Calculated properties

SrAg$_2$Te$_2$ [P$\bar{3}$m1], (10$\bar{1}$1) surface, thickness t = 7.1 Å by HISS -> calculated min. direct gap 2.455 eV
Bi$_2$O$_2$Se [C2/c] by hybrid DFT (HSE06) -> calculated min. direct gap 2.162 eV
In$_2$Ga$_2$BAs$_5$ [I$\bar{4}$m2] by hybrid DFT (HSE06) -> calculated min. direct gap 0.597 eV, orientationally averaged effective hole mass (harmonic average) 0.111 m_e
AuInTe$_2$ [Pccm], free-standing 2D crystal, 4L by HSE06+D3 -> calculated min. direct gap 2.002 eV
ScSb$_3$Se$_4$Te$_2$ [Cm], free-standing 2D crystal, thickness 1 layer by DFT (r2SCAN) -> calculated min. direct gap 1.317 eV
ScClI$_2$ [C2/m] by BEEF-vdW -> calculated min. direct gap 2.028 eV
SrPb$_2$F$_6$ [Immm], (001) surface, thickness t = 6.2 Å by hybrid DFT (HSE06) -> calculated min. direct gap 6.172 eV
SnS [I4/m], (100) surface, 16.6 Å film by HISS -> calculated min. direct gap 2.345 eV [lab value: bulk SnS (α, orthorhombic): smallest direct gap 1.3 eV]
Fr2ThI6 [P-3m1], (10-10) surface, 14.5 Å film by hybrid DFT (HSE06) -> calculated min. direct gap 4.181 eV
AgZn$_2$AlSe$_4$ [I$\bar{4}$2m], (100) surface, thickness t = 8.6 Å by HISS -> calculated min. direct gap 2.653 eV
Li$_2$SnO$_3$ [Cmc2$_1$] by HSE06@PBE -> calculated min. direct gap 3.713 eV
LiTlCl$_4$ [C2/m], free-standing 2D crystal, 3L by DFT (LDA) -> calculated min. direct gap 2.217 eV